Simulation summary

crystal & case & method & remark & Tr(ε_static)/3 & static dielectric constant along the stacking direction & static dielectric constant along a & static ε_r along b & static dielectric constant along c \\
\hline
a (001) superlattice of anatase TiO2 and SiO2 & 2 and 2 cation planes in turn, stress-free, space group P21/m, the ideal anatase cell's axes a ≤ b, single domain at 0 K and fixed strain & LDA & the same calculation in r2SCAN+rVV10 missed its lab check & 13.7 & 10.6 & 15.9 & 14.4 & 10.7 \\